Calculated properties

According to r²SCAN+rVV10, Fe(CH6N3)2(SO4)2F (C2/c) has a density of 2.15 g/cm³, an energy above the lowest-energy combination of other phases of 30 meV/atom and a crystal binding energy relative to isolated atoms of 4.24 eV atom⁻¹.